DFT results

Crystal	Case	Functional	Remark	Result
amorphous In-Zn oxide (In:Zn = 1:5)	O atom (bonded to 2 In and 2 Zn at 2.00 to 2.19 Å), defect-free, quenched sample 6	HSE06 on r2SCAN geometries	such values missed their lab check; a learned potential made the glass	C_Q(¹⁷O) -2.78 MHz
In-Ga-O in the amorphous phase (In:Ga at. ratio 1:1)	O atom (neighbours Ga at 1.93 Å (which has 4 O), In at 2.12 Å (4 O), In at 2.18 Å (5 O), In at 2.42 Å (6 O); 2.65 Å from the defect) at an O vacancy with one H 4.3 Å away (charge -1; as H on metal; the missing O was bonded to 1 In and 2 Ga; the metals nearest to the vacant site are Ga at 1.6 Å, Ga at 1.7 Å, In at 1.8 Å, Ga at 2.7 Å and Ga at 4.2 Å)	r²SCAN	such values missed their lab check; a learned potential made the glass; metals trap two of the electrons, and in HSE06 such forms are almost never as stable as charge +1	C_Q(¹⁷O) 3.13 MHz; asymmetry parameter of the nuclear quadrupole interaction 0.28
amorphous Ga-Zn oxide (Ga:Zn = 1:2)	O atom (bonded to 4 Zn; 3.44 Å from the defect) at an O vacancy holding one H (charge +1; as H on metal; the missing O was bonded to 4 Zn; nearest metals Zn at 1.7 Å, Zn at 2.0 Å, Zn at 2.2 Å, Zn at 2.7 Å and Zn at 3.2 Å)	HSE06 on r2SCAN geometries	such values missed their lab check; a learned potential made the glass	C_Q(¹⁷O) 1.98 MHz
amorphous In-Ga-Zn oxide (In:Ga:Zn = 2:3:1)	O atom (bonded to 2 In and 1 Ga; 2.60 Å from the defect) at an O vacancy holding two H (charge +2; as one H on metal and a hydroxyl; the missing O was bonded to 2 In and 2 Ga; nearest metals Ga at 1.9 Å, Ga at 2.4 Å, In at 2.5 Å, In at 3.0 Å and In at 3.4 Å)	LAK on r2SCAN geometries	such values missed their lab check; a learned potential made the glass	C_Q(¹⁷O) 5.80 MHz
amorphous In$_{2}$O$_{3}$	O atom (bonded to 4 In at 2.09 to 2.23 Å), no defects, quench #7	r²SCAN	such values missed their lab check; a learned potential made the glass	C_Q(¹⁷O) -2.50 MHz; asymmetry parameter of the nuclear quadrupole interaction 0.87
amorphous In-Ga-Zn oxide (In:Ga:Zn = 2:1:1)	O atom (bonded to 1 In, 1 Ga and 2 Zn; 3.67 Å from the defect) at an O vacancy with one H 3.1 Å away (charge -1; as H on metal; the missing O was bonded to 1 Ga and 2 Zn; the metals nearest to the vacant site are Zn at 1.6 Å, Ga at 1.6 Å, Zn at 2.2 Å, Zn at 2.6 Å and In at 3.3 Å)	r²SCAN	such values missed their lab check; a learned potential made the glass; the structure isn't a minimum in HSE06; it may ionize in a larger cell; metals trap two of the electrons, and in HSE06 such forms are almost never as stable as charge +1	C_Q(¹⁷O) -3.51 MHz; asymmetry parameter of the nuclear quadrupole interaction 0.48
Ga-Zn-O in the amorphous phase (Ga:Zn at. ratio 2:1)	O atom (bonded to 2 Ga and 1 Zn; to 3 Ga and 1 Zn without the defect; 2.32 Å from the defect) at an O vacancy holding one H (charge -1; as H on metal; the missing O was bonded to 3 Ga; nearest metals Ga at 1.2 Å, Ga at 1.8 Å, Ga at 2.8 Å, Ga at 2.9 Å and Zn at 3.5 Å)	r²SCAN	such values missed their lab check; a learned potential made the glass; metals trap two of the electrons	C_Q(¹⁷O) 4.83 MHz; asymmetry parameter of the nuclear quadrupole interaction 0.60
amorphous In-Zn oxide (In:Zn = 2:1)	O atom (bonded to 2 In and 2 Zn at 1.99 to 2.25 Å), defect-free, quenched sample 8	HSE06 on r2SCAN geometries	such values missed their lab check; a learned potential made the glass	C_Q(¹⁷O) 4.81 MHz